compound	system	functional	remark	result
inward diffusion of N at the Rh(110) surface	1.6 N atoms/nm², from its most stable site up to 2.15 Å deep to that 2.15 to 4.3 Å deep	RPBE + harmonic transition-state theory on rescaled rev-vdW-DF2 geometries and vibrations	run without spin, though it may be magnetic	log10 k (k in s⁻¹) at 200 °C -9.9; log10 k (k in s⁻¹) at 300 °C -5.9; log10 k (k in s⁻¹) at 400 °C -3.1
In-Ga-Zn oxide (amorphous, 1:4:1 metal atomic ratio)	Zn atom (bonded to 5 O; to 4 O without the defect; 3.94 Å from the defect) at an O vacancy holding two H (charge +2; as one H on metal and a hydroxyl; the missing O was bonded to 1 In and 2 Ga; nearest metals Ga at 1.6 Å, Ga at 2.0 Å, In at 2.6 Å, Ga at 3.2 Å and Ga at 3.3 Å)	HSE06 on r²SCAN geometries	such values missed their lab check; a learned potential made the glass	C_Q(⁶⁷Zn) -22.1 MHz
Si(111) terminated with one H per outermost Si atom	etch step H(g) → H (on the site's own Si), with the surface's Si-Si (the named bond) parted, which frees SiH2(OH)2 (the first reaction of H• near the Si-Si back bond of (*Si)SiH(OH)2), 1.15 nm² surface cell	HSE06-D3(BJ)//r²SCAN+rVV10 with a ωB97M-V cluster correction	r2SCAN+rVV10 missed its lab check on barriers; another bond may react more easily; its electronic state is in doubt; semilocal DFT tends to lower or remove radicals' barriers	transition-state energy relative to the final state, ETS − EFS 1.59 eV
HF adsorbed on Mo(110) with an C precoverage of 11.6 nm⁻²	surface cell area 1.12 nm²	RPBE//rev-vdW-DF2	the same calculation in rev-vdW-DF2 missed its lab check on clean surfaces; the surface itself rearranges; the layer rearranges into a lower form than its reference; an adsorbed state may be short-lived; the search may have missed a lower arrangement of the layer; may include a further rebuilding of the surface	E_ads (negative if bound) -0.30 eV; shift in adsorption energy vs. the clean surface (positive if weaker) -0.25 eV
clean W(110) surface	reaction Ru(tmm)(CO)3 → Ru(tmm)(CO)2* + CO* (Ru(tmm)(CO)3 = tricarbonyl(trimethylenemethane)ruthenium) at a full inhibitor layer of butanal (bound by butanal → C4H7O* + ½ H2; 4.0 per nm²), less one molecule per cell,, cell footprint 1.48 nm², gas pressure set to 10 Pa	transition-state theory on r²SCAN+rVV10	not checked against measurements; from a constrained structure, not a true saddle; the inhibitors move aside, over an unknown barrier; the rate leaves out the wait in a deeper state, so may be far too fast; the top may be a constrained point on the way into the layer; with estimated vibrations	Arrhenius activation energy of the reaction from the adsorbed state at 250 °C 0.98 eV; log10(ν / s⁻¹) of the reaction out of the adsorbed state at 250 °C 13.5; base-10 logarithm of the unimolecular rate constant from the adsorbed state in s⁻¹ at 250 °C 4.0; decadic logarithm of the reverse reaction rate constant, k in s⁻¹, at 250 °C -14.0; base-10 logarithm of the reactive sticking coefficient, 250 °C -6.1
(111) SrTiO3/CaZrO3 perovskite SL	1 and 1 cation planes in turn, stress-free, space group Pc, pseudocubic axes a ≤ b ≤ c	PBEsol	the same calculation in PBEsol on the r2SCAN+rVV10 structure missed its lab check	electronic dielectric constant along a 5.36; ion-clamped dielectric constant along b 5.38; cc component of the high-frequency dielectric tensor ε∞ 5.38
the gas-phase reaction ZnH(NEtMe) → ZnH2 + MeN=CHMe	-	ωB97M(2)//PBE0-D3(BJ)	not checked against measurements	ΔH_rxn at 298 K 97.1 kJ/mol
In-Ga-Zn oxide (amorphous, 5:1:6 metal atomic ratio)	Zn atom (with a share of the trapped electrons; neighbours O at 2.00, 2.24 and 2.26 Å; H at 1.67 Å; nearest metal Zn at 2.46 Å; 1.67 Å from the defect) at an O vacancy holding one H (charge -1; as H on metal; the missing O was bonded to 1 In and 3 Zn; nearest metals Zn at 1.6 Å, Zn at 1.8 Å, In at 2.0 Å, Zn at 2.2 Å and Zn at 3.1 Å)	r²SCAN	a learned potential made the glass; it may ionize in a larger cell; metals trap two of the electrons, and in HSE06 such forms are almost never as stable as charge +1	additional s electron count in the atom's sphere compared with its defect-free value 0.07
clean Ru(0001) surface versus an a-SiO2 surface with 4.1 OH groups per nm²	initial uptake of tricarbonyl(trimethylenemethane)ruthenium after the inhibitor (dimethylamino)trimethylsilane (100 Pa; a layer with a one-molecule gap in each cell wherever it stays), at 10 Pa precursor	transition-state theory on r²SCAN+rVV10 (no better than guessing on published processes)	this method missed its lab check on sticking probabilities; first steps on ideal surfaces, not a film's selectivity; one patch of a glass that a learned potential made; the limits are for a further step that takes 1 s or no time; the reference surface relaxed to a lower form; the slab has a lower form; this approach missed its lab check on selectivity; uptake on Ru(0001) may be too high; uptake on SiO2 is rough	lower estimate of log10 of the relative uptake rate, Ru(0001) vs. SiO2, at T = 250 °C 15.7; upper limit of log10(R_Ru(0001)/R_SiO2) for uptake at 250 °C 17.4
ferroelectric orthorhombic hafnium(IV) oxide	oxygen-site vacancy (V_{O}), O site type: 4 × Hf at mean 2.18 Å, spin polarization 1 μB at q = -1 and 0 μB at q = -2	r²SCAN	-	generalized coordinate change ΔQ, charge states -1/-2 2.45 amu^½ Å; ΔR_max between charge states -1 and -2 0.13 Å
In-Ga-Zn oxide (amorphous, 2:1:3 metal atomic ratio)	In atom (bonded to 6 O; 2.88 Å from the defect) at interstitial H (charge -1; as a hydroxyl; nearest metals Zn at 2.5 Å, Zn at 2.6 Å, In at 2.7 Å, In at 2.9 Å and Zn at 2.9 Å)	r²SCAN	not checked against measurements; a learned potential made the glass; it may ionize in a larger cell; metals trap two of the electrons, and in HSE06 such forms are almost never as stable as charge +1; without the cell's charged background, about 0.2 eV higher per unit of positive charge; with the core hole its sign may differ	In 1s XPS binding energy shift (initial-state approximation) referenced to the mean of all In sites in the defect-free film 0.25 eV; initial-state In 1s core-level shift (CLS) from the same atom's binding energy in the pristine structure -0.10 eV
one Mg atom on free-standing pristine monolayer 1T-ZrS2	-	rev-vdW-DF2 on r²SCAN+rVV10 geometries	not checked against measurements; may not be converged	penetration barrier through the sheet from the landing site 3.37 eV